Computed values

Ir substituting for Co (site 3 of 3) in Fe6Co5Pd [P-3m1] (1 in 15) was studied in PET-OMat-S (machine-learned potential), where its substitutional energy equals 0.09 eV.

Within PET-OMat-S (machine-learned potential), Cr at the W position (Cr_W) in TiV4W [F-43m] (1 in 4) is found to have a substitutional energy of 1.11 eV.

Within DFT-HSE06, Zr at the Hf position (Zr_Hf) (6-fold site) in Ti2Ni-type Hf2Rh (1 in 16) is found to have a substitutional energy of 0.04 eV.

S at the N position (S_N) in C4NNb5 [R-3m] (1 in 4) was studied in DFT-HSE06 (remark: doubtful), where its substitutional energy equals 1.23 eV.

Hg substituting for Ga (site 2 of 3) in Ca2Ir3ZnGa4 [P-4m2] (1 in 16) was studied in SG4 (remark: doubtful: it includes the strain energy of another functional's geometry), where its substitutional energy equals 1.73 eV.

Within optB86b-vdW, Pb substituting for Sn in SnGe5Si2 [I-4] (1 in 5) (remark: doubtful: it includes the strain energy of another functional's geometry) is found to have a substitutional energy of 0.71 eV.

Substitutional Bi (Bi_V) in V [Im-3m] (1 in 32) was studied in r2SCAN+D3(BJ)-ATM+SOC, where its substitutional energy equals 0.54 eV.

Ni at the Rh position (Ni_Rh) (site 2 of 2) in NbRh [Pmma] (1 in 12) was studied in DFT-PBEsol, where its substitutional energy equals 0.57 eV.

Fe at the Mn position (Fe_Mn) (site 1 of 2) in BiInMn2O6 [R3] (1 in 8) was studied in TM (remark: doubtful: it includes the strain energy of another functional's geometry), where its substitutional energy equals 1.67 eV.

S at the O position (S_O) (site 2 of 3) in GeNaO5Sb [C2/c] (1 in 20) was studied in DFT-r2SCAN, where its substitutional energy equals 3.14 eV.

Bi substituting for Si (site 2 of 2) in CaZrIr4Si4 [P4/mmm] (1 in 16) was studied in TM (remark: doubtful: it includes the strain energy of another functional's geometry), where its substitutional energy equals 3.12 eV.

Within r2SCAN-L, Pb substituting for Mo in MoRu2Ni2 [I4mm] (1 in 5) (remark: doubtful: it includes the strain energy of another functional's geometry) is found to have a substitutional energy of 1.78 eV.

Within r2SCAN+rVV10, Ga at the Ta position (Ga_Ta) in 2H-Se2Ta (1 in 8) is found to have a substitutional energy of 3.04 eV.

Within DFT-HSE06, Li at the Al position (Li_Al) in AlNTi2 MAX phase (1 in 8) is found to have a substitutional energy of 1.69 eV.

Fe substituting for Pd in Pd2In3 [P-3m1] (1 in 12) was studied in DFT-r2SCAN, where its substitutional energy equals 1.93 eV.

Si at the P position (Si_P) in H2MnO7P2 [C2/c] (1 in 8) was studied in DFT-PBEsol, where its substitutional energy equals -1.25 eV.